Simulation summary

DFT-r2SCAN gives Y3Au4 [R-3] a near-Fermi-level density of states (DOS, window half-width ≈ 0.4 eV) of 0.568 states/eV per atom.

DFT (LDA) predicts that Mn4Ni3Pd [Im-3m] (biaxially strained by +3% in the (111) plane, cell otherwise fixed) has a near-Fermi-level density of states (DOS, window half-width ≈ 0.4 eV) of 0.859 states/eV per atom, a maximum local spin moment of 3.227 Bohr magnetons and an average of the two in-plane principal stresses (tension taken as positive) of 11.48 GPa.